elemental tin [P6_3/mmc] | PBEsol+D3 | DOS within ~0.2 eV of EF 0.046 states/eV per atom
magnesium beryllium cadmium sulfide Mg2BeCdS4 [R3m], In-for-Cd substitution (site 1 of 2), 1 in 6 | SOGGA (remark: doubtful: it includes the strain energy of another functional's geometry) | substitution energy E_sub 1.23 eV
TaPd8 intermetallic [I4/mmm] | v2-sregTM | DOS within ~0.2 eV of EF 0.765 states/eV per atom
Pd7Cu5 intermetallic, (100) thin film, about 7 Å thick ({10-10} on the underlying hexagonal axes), with Zn for the outermost Cu | HSE | theoretical band gap 0.00 eV
strontium palladium antimonide SrPd2Sb2 [P4/nmm], (100) face, 6.9 Å film | r²SCAN+SOC | DOS within ~0.2 eV of EF 0.647 states/eV per atom
Al1 B2 N3, O-for-N substitution in a sheet, 16.7% O | HSE (remark: doubtful) | ionization potential 4.40 eV
K2MnH6 [Fm-3m], Re substituting for Mn, 1 in 4 | r²SCAN | net magnetic moment of the simulation cell (spin only) 10 μ_B | maximum local spin moment 2.572 μ_B
delafossite ScCuO2 [R-3m], Bi-for-Cu substitution, 1 in 7 | BEEF-vdW | net magnetic moment of the simulation cell (spin only) 2 μ_B
CsCd2BO3Cl2 [R32] | mBEEF | average volume per atom 27.5 Å3/atom
Y2Cu2Ga [C2/c], (010) surface, 5.4 Å film | GGA-PBEsol | vacuum work function 3.30 eV
Zr3Co3ZnHg2 intermetallic [Amm2] | MACE-MPA-0 (machine-learned potential) | formation energy -0.20 eV per atom
InAl3As3Sb [R3m], (11-20) surface, 10.4 Å film | SCAN+rVV10 | electron affinity 4.33 eV
rubidium potassium fluoride Rb4KF5 [I4/mmm], (100) face, 3.9 Å film | r²SCAN | electron affinity 0.45 eV
Be2Zn2STe3 [Pmm2] | GGA-PBEsol | average electron effective mass 0.31 m_0
PtAg4Cu3 intermetallic [Pmmm] | SevenNet-0 (machine-learned potential) | formation energy 0.07 eV per atom
calcium magnesium germanide CaMgGe [P4/nmm], (100) face, 13.1 Å film | BEEF-vdW (remark: doubtful: it includes the strain energy of another functional's geometry) | surface energy γ 0.90 J/m^2
vanadium copper germanide V12CuGe3 [Pmmm], neutral vanadium vacancy (site 5 of 5), 32-atom cell, from the pure elements | PET-OMat-S (machine-learned potential) | formation energy 2.01 eV
wolframite-type magnesium molybdate, vanadium-for-Mo substitution, 1 in 4 | SOGGA | net magnetic moment of the simulation cell (spin only) 0.999 μ_B | maximum local spin moment 0.190 μ_B
barium osmium antimonide BaOs4Sb12 [Im-3], neutral Xe interstitial defect, 34-atom cell | r²SCAN+D3(BJ)-ATM (remark: doubtful: the cell, or its vacuum, may be too small for this result) | DOS within ~0.4 eV of EF 0.312 states/eV per atom
W4Mo4Cr intermetallic [Fmmm], (001) face, 13.2 Å film | HSE | vacuum work function 4.74 eV
Ag6Sn5 intermetallic [C2/c] | vdW-DF-cx | DOS within ~0.4 eV of EF 0.371 states/eV per atom
Ni2 P1 Te2 [P6_3/mmc] | vdW-DF2 | DOS within ~0.4 eV of EF 0.563 states/eV per atom
stibnite diantimony trisulfide, Pt-for-Sb substitution (3-fold site), 1 in 16 | r²SCAN+rVV10 | unit-cell edge length a 11.41 Å | unit-cell parameter b 3.893 Å | length of lattice vector c 10.92 Å | mean dopant–neighbour distance over the 3 closest atoms 2.304 Å | lattice volume change on a per-atom basis -1.738 %
yttrium ruthenium rhodium silicide Y2Ru3RhSi4 [P-4m2], neutral native Si interstitial, 30-atom cell, from the pure elements | HSE (remark: doubtful: it includes the strain energy of another functional's geometry) | formation energy 2.53 eV